Computed values

When Li on Ga's site next to Zr on Ga's site in β-Ga2O3 (C2/m) (charge +1, spin 1, on the Ga site with 4 O at a mean 1.84 Å and the Ga site with 6 O at a mean 2.00 Å, about C1 symmetry, nucleus: Li with 4 O at 1.82 to 1.95 Å, part of the defect, 1.95 Å from the atom with the most spin) is calculated with r2SCAN on HSE06 geometries, the contact hyperfine coupling to the lithium-7 nucleus is -3.39 MHz, the ⁷Li dipolar hyperfine coupling T (A∥ = a_iso + 2T) is -1.41 MHz, the ⁷Li quadrupolar coupling constant CQ is 0.13 MHz and the net spin within the atom's Voronoi cell is -0.007 electrons.